Calculated properties

ωB97M-V/C-PCM//B3LYP-D4 predicts that the wet chemical oxidation of the Cd-Se bond in CdSe (cluster model Cd(OH)(H₂O)₂-SeH) by aqueous H₂O₂ (stepwise oxidation mechanism, 3 additional explicit waters, etchant concentration 1 mol/L) (remark: this method missed its lab check; the change with temperature is unreliable; probably too high, as this functional overestimates saddles with a long O-O bond; the metal has fewer neighbors than in many solids, so may react far more easily than its film; the metal may hold too few waters; ωB97M-V's barriers on metals are below measured ones) has a log10(k_Eyring/s⁻¹) per bond at 80 °C with 1 mol/L etchant of -5.7.
ωB97M-V/C-PCM//B3LYP-D4 gives the aqueous cleavage of the Si-Ge bond of SiH2(GeH3)-GeH3 (a cluster model of SiGe) by water (2 further explicit waters, in pure water, direct path with no adduct) (remark: this method missed its lab check; the change with temperature is unreliable; rough, as its top isn't a saddle; ωB97M-V's barriers for Ge and SiGe are far above those from measured etch rates) a per-bond log10 TST rate (rate in s⁻¹) in water alone at T = 80 °C of -10.0 and a per-bond log10 TST rate (rate in s⁻¹) in water alone at T = 160 °C of -7.2.
ωB97M-V/C-PCM//B3LYP-D4 predicts that oxidation of the Ge-Ge bond of cluster-model germanium, GeH₂(OH)-GeH₃, by H₂O₂ with added NH₃ in water (one-step oxidation mechanism, with 3 additional explicit waters, etchant as a preformed complex at 1 M) (remark: this method missed its lab check; the change with temperature is unreliable; ωB97M-V's barriers for Ge and SiGe are far above those from measured etch rates) has a common logarithm of the transition-state theory (TST) rate per bond per second with 1 molar pre-associated etchant at 80 °C of -4.8.
PBE0-D3(BJ)/SMD//B3LYP-D4 predicts that H₃O⁺-assisted cleavage of the Si–O bond by H₃PO₄ in water for the Si(OH)₃-OSiH₃ cluster model of SiO₂ (3 more waters included explicitly, 1 mol dm⁻³ etchant with its components already associated, proceeds associatively) (remark: this method missed its lab check; the change with temperature is unreliable; a lower path may exist) has a common logarithm of the transition-state theory (TST) rate per bond per second with 1 molar pre-associated etchant at 80 °C of -0.1 and a common logarithm of the transition-state theory (TST) rate per bond per second with 1 molar pre-associated etchant at 160 °C of 0.2.
r2SCAN-D4/SMD//B3LYP-D4 predicts that the Si–N bond-breaking reaction between HF₂⁻ and a cluster mimicking silicon nitride (Si(NH₂)₂(OH)-NHSiH₃) under aqueous conditions (1 extra explicit H2O, 1 M etchant, associative mechanism) (remark: this method missed its lab check; the change with temperature is unreliable; probably overstates the barrier, as another protonated group would leave first; with so few waters the barrier may be far off; ωB97M-V's Si-N barriers are far below those from measured etch rates) has a log10(k_Eyring/s⁻¹) per bond at 80 °C with 1 mol/L etchant of 3.6.
ωB97M-V/C-PCM//B3LYP-D4 predicts that H₃PO₄-mediated hydrolytic cleavage of the Si–Si bond of the silicon model cluster SiF₃-SiH₃ in water (with 3 extra explicit water molecules and 1 M etchant, via an associative route) (remark: this method missed its lab check; the change with temperature is unreliable) has a log10(k_Eyring/s⁻¹) per bond at 80 °C with 1 mol/L etchant of -8.1 and a log10(k_Eyring/s⁻¹) per bond at 160 °C with 1 mol/L etchant of -6.2.
ωB97M-V/C-PCM//B3LYP-D4 gives the H₃O⁺-assisted aqueous hydrolysis of the Hf-O bond in the Hf silicate cluster Hf(OSiH₃)₂(OH)-OSiH₃ (explicit solvation by 3 extra waters, 1 molar etchant, hydrolytic mechanism) (remark: this method missed its lab check; the change with temperature is unreliable; the metal has fewer neighbors than in many solids, so may react far more easily than its film; the metal may hold too few waters; ωB97M-V's barriers on metals are below measured ones; forms with a further bridge, which can be much lower, were left out) a log10(k_Eyring/s⁻¹) per bond at 80 °C with 1 mol/L etchant of 5.4 and a log10(k_Eyring/s⁻¹) per bond at 160 °C with 1 mol/L etchant of 6.7.
DLPNO-CCSD(T)/CBS//B3LYP-D4 plus ωB97M-V/SMD solvation predicts that H₃O⁺-driven hydrolytic Si–C bond breaking in aqueous solution for Si(OH)₃–C₂H₅, a cluster model of an unexposed or plasma-treated low-k film (3 additional explicit water molecules, 1 M etchant, dissociative pathway) (remark: this method missed its lab check; the change with temperature is unreliable; probably too high, as the hydronium must stay beside the bond) has a log10(k_Eyring/s⁻¹) per bond at 80 °C with 1 mol/L etchant of -15.3 and a log10(k_Eyring/s⁻¹) per bond at 160 °C with 1 mol/L etchant of -11.8.